Simulation summary

Y at the Σ13 (510)[001] symmetric tilt grain boundary in bcc Mo, one solute atom per 0.76 nm²
functional: RPBE
remark: the same calculation in r2SCAN missed its lab check
segregation energy at the preferred site with respect to the substitutional position in bulk Mo (negative = exothermic): -2.13 eV

reaction Ru(Me-amd)2(CO)2* → Ru(CH3NC(CH3)NCH2)(Me-amd)(CO)2* + H* on Ru(0001), Me-amd: N,N'-dimethylacetamidinate
functional: rev-vdW-DF2
remark: this method puts whole depositions too far uphill
reaction energy relative to isolated adsorbed species, without coadsorbate interactions: -0.48 eV